crystal; case; method; remark; switching barrier [meV per formula unit]
orthorhombic Pca2_1 HfO₂ doped with Sn on 6.25% of the cation sites, with uncompensated vacancies on 3.12% of the O sites; stress-free, one quasi-random Hf30Sn2O62 cell, uniform polarization reversal with the polar and spacer layers swapping roles; DFT (PBEsol); "not checked against measurements; another path to the same state is lower"; 90.6